Calculated properties

SevenNet-0 (machine-learned potential) gives the (11-20) surface of NaLiCuF6 (P312) (5.0 Å film) a specific surface energy of 0.39 J/m^2.
r2SCAN gives AlZnPd2Sr (I-4m2) a lattice parameter a of 4.217 Å, a c of 11.24 Å, a ρ_calc of 6.529 g/cm3, an average nearest-neighbor distance of 2.690 Å and a closest atom–atom distance of 2.539 Å.
PBEsol+SOC gives a neutral V_Sr center in strontium nitride hydride (R-3m) (28 atoms/cell) a cell spin magnetic moment of 1.999 Bohr magnetons, a maximum site-projected spin moment of 0.366 Bohr magnetons and a magnitude of the largest atomic orbital magnetic moment of 0.002 Bohr magnetons.
r2SCAN predicts that an Al_B center in Cu2SrB2O6 (I4/mcm) (1 in every 8 substituted) (remark: not the ground state) has a maximum site-projected spin moment of 0.677 Bohr magnetons.
HSE06 predicts that InGa4AlN3As3 (P3) has a calculated electronic band gap of 0.00 eV.
SevenNet-0 (machine-learned potential) gives TbSeO3Cl (Pnma) an average volume per atom of 19.6 A^3/atom.
LDA predicts that a Ga3Ru2Ca(110) slab (Cmcm) (film 12.1 angstroms in thickness) has a work function φ of 3.72 eV.
HSE06 predicts that a Ta_Sn center in manganese distannide (I4/mcm) (1 in every 16 substituted) has a N(E) within ~0.4 eV of E_F of 0.423 states/eV per atom, a spin polarisation of the electronic states near the Fermi level of -13.18 %, a cell spin magnetic moment of 30.22 Bohr magnetons and a maximum site-projected spin moment of 4.294 Bohr magnetons.
PBEsol gives Sn6CuAu2Ni3 (P-31m) a B_0 of 113 GPa.
MS0 gives an InZn2LaMg(100) slab (I-4m2) (film 6.6 angstroms in thickness) a work function φ of 3.63 eV.
PBEsol gives a Si_Ge center (9-fold site) in Ni4Sc3Ge4 (Immm) (1 in every 12 substituted) an energy of substitution of -0.10 eV.
r2SCAN+SOC gives a Se_Te center (8-fold site) in Ni6GeTe2 (I4mm) (1 in every 8 substituted) (remark: doubtful: it includes the strain energy of another functional's geometry) an energy of substitution of -0.17 eV.
AM05 predicts that the (001) surface of GeTe2 (C2/c) (14.4 Å film) has an ionisation energy of 5.23 eV.
HSE06 gives a Cd_Mg center in Mg3Sr4 (Cmmm) (1 in every 12 substituted) a N(E) within ~0.4 eV of E_F of 0.884 states/eV per atom.
r2SCAN gives NiPt2Mg8 (C2/m) a closest atom–atom distance of 2.612 Å.
PBEsol predicts that Ge3C5 (Cm) has an average volume per atom of 10.3 A^3/atom.
r2SCAN gives a thin (100)-oriented layer of Ga3Pd (about 8 Å thick, with aluminum in place of the outermost gallium) a work function φ of 4.11 eV.
PET-MAD-S 1.6 (machine-learned potential) predicts that MoVTa4 (P4/mmm) has an average volume per atom of 17.0 A^3/atom.
LDA gives a HgCsBrI2(001) slab (P21/m) (film 8.2 angstroms in thickness) an electron affinity (EA) of 3.75 eV.
r2SCAN+D3(BJ)+SOC gives the (110) surface of HfTiCu (I4mm) (8.6 Å film) a work function φ of 4.03 eV.
vdW-DF gives a Pt_Ir center in Ga9Ir2Ba (P6/mmm) (1 in every 4 substituted) (remark: doubtful: it includes the strain energy of another functional's geometry) an energy of substitution of 0.18 eV.
PBEsol predicts that a Mo2VTiN4(11-20) slab (P3m1) (film 4.2 angstroms in thickness) has a work function φ of 3.84 eV.
HSE06 gives a neutral V_Si center (site 1 of 2) in Ni2CoRuSi8 (I4/mmm) (relative to the pure elements, supercell of 24 atoms) (remark: doubtful: it includes the strain energy of another functional's geometry) a ΔE_f of 2.05 eV.
r2SCAN predicts that Sc4ZrAg3 (P4/mmm) has a N(E) within ~0.4 eV of E_F of 1.002 states/eV per atom.
MACE-MPA-0 (machine-learned potential) gives Mn8Nb2TiZr (P3m1) a transverse acoustic velocity v_T in polycrystalline form of 2.475 km/s and a Debye temperature from elastic constants of 350.1 K.
HSE06 predicts that an Ir_Pd center in PdSrF5 (C2/c) (1 in every 4 substituted) has a calculated largest E_g near the Fermi energy of 1.367 eV, a calculated ε(lowest unoccupied) − ε(highest occupied) of 1.367 eV, a cell spin magnetic moment of 1 Bohr magnetons and a maximum site-projected spin moment of 0.640 Bohr magnetons.
PBEsol predicts that a neutral V_Ag center (site 2 of 4) in GaAg8Ca3 (Cm) (relative to the pure elements, supercell of 36 atoms) has a ΔE_f of 1.05 eV.
GAM predicts that a S_O center (next to 2 Fe) in Fe2ZrBa3O9 (P-3m1) (S doping level: 3.7%) (remark: doubtful: the cells may differ in a second way, such as a distortion that only some of them made, so their differences needn't come from the stated change) has a calculated ε(lowest unoccupied) − ε(highest occupied) of 0.000 eV.
r2SCAN gives CuSr2AsO (P21/m) a Debye temperature from elastic constants of 330.1 K.
OFR2 gives Pt3S2Se2Te2 (P3m1) a N(E) within ~0.4 eV of E_F of 0.320 states/eV per atom.
HSE06 predicts that the (001) surface of Sr3Pt4Ge2 (C2/m) (8.5 Å film) has a calculated electronic band gap of 0.00 eV.
PBEsol gives an Al_Pt center (8-fold site) in Zn7AuPt2 (P3m1) (1 in every 6 substituted) (remark: doubtful) a N(E) within ~0.4 eV of E_F of 0.290 states/eV per atom.